* Y5Te, (110) surface slab, around 13 angstroms thick, outermost yttrium swapped out for scandium: vdW-DF-cx density of states within about 0.2 eV of the Fermi energy 1.345 states/eV per atom
* Nb2TaO6 in P42/mnm, (001) surface plane, 17.5 Å thick film: GGA-PBEsol density of states within about 0.2 eV of the Fermi energy 0.351 states/eV per atom
* IrBa in P63/mmc, (11-20) surface plane, 7.9 Å thick film: HSE06 hybrid DFT (remark: doubtful) density of states within about 0.2 eV of the Fermi energy 0.464 states/eV per atom
* Ta2NbCN2 in P3m1, (11-20) surface, 8.9 Å film: vdW-DF3-opt1 density of states within about 0.2 eV of the Fermi energy 0.487 states/eV per atom
* CuLaGe2 in Cmcm, (001) surface plane, 8.4 Å thick film: r2SCAN meta-GGA density of states within about 0.2 eV of the Fermi energy 0.427 states/eV per atom
* Sn2Ru in I4/mcm, (100) surface plane, 6.4 Å thick film: r2SCAN meta-GGA density of states within about 0.2 eV of the Fermi energy 0.302 states/eV per atom
* Sc2YTe4 in C2/m: r2SCAN meta-GGA density of states within about 0.2 eV of the Fermi energy 0.504 states/eV per atom
* Zr2YCa3N6 in C2/m, (010) surface plane, 15.1 Å thick film: MVS density of states within about 0.2 eV of the Fermi energy 0.471 states/eV per atom
* Co2ZrP2, (100) surface slab, thickness ≈ 7 Å, indices referred to the ordered cell: r2SCAN meta-GGA density of states within about 0.2 eV of the Fermi energy 0.567 states/eV per atom, spin polarisation of the electronic states near the Fermi level -19.53 %, maximum local spin moment 1.028 μ_B
* Ti3Te2 in I4/mmm, ultrathin sheet, 2 monolayers: mBEEF density of states within about 0.2 eV of the Fermi energy 0.729 states/eV per atom
* YZr2Ga in Cmcm, (110) surface, 12.5 Å film: SCAN+rVV10 density of states within about 0.2 eV of the Fermi energy 1.067 states/eV per atom
* ZnCu2Au in I4/mmm, (100) surface plane, 7.5 Å thick film: r2SCAN+SOC (remark: doubtful: the k-mesh, or the interpolation on it, may be too coarse) density of states within about 0.2 eV of the Fermi energy 0.305 states/eV per atom